Computed values

At the ωB97X-D3(BJ) level, the product complex of the gas-phase ligand exchange Ni(Me-amd)2 + AlH3 → NiH(Me-amd) + AlH2(Me-amd) (singlet; Me-amd: N,N'-dimethylacetamidinate) (remark: spin-contaminated) shows a scissile Ni–N bond distance of 1.88 Å, a Ni-N Mayer bond order (bond broken by the reaction) of 0.59, a scissile Al–H bond distance of 3.92 Å, an Al-H Mayer bond order (bond broken by the reaction) of 0.00, a Ni-H internuclear distance for the bond formed in going from reactants to products of 1.46 Å and a MBO(Ni–H) for the bond formed during the reaction of 1.00.